amorphous InGaZnO4 of low density (5.53 g/cm³), Ga atom (bonded to 4 O; 3.32 Å from the defect) at an O vacancy (charge 0; the missing O was bonded to 2 In and 1 Ga; nearest metals Ga at 1.2 Å, In at 1.8 Å, In at 2.6 Å, Ga at 3.3 Å and Zn at 3.6 Å); r²SCAN (remark: such values missed their lab check; a learned potential made the glass); ⁷¹Ga C_Q 11.8 MHz; electric-field-gradient (EFG) asymmetry η 0.21